Computed values

When an indium dopant on a magnesium site (In_Mg) (site 1 of 3) in Mg5ZnGa6 (Immm, No. 71) (sublattice concentration 1/15) is calculated with DFT-PBEsol, the substitution energy is 0.42 eV.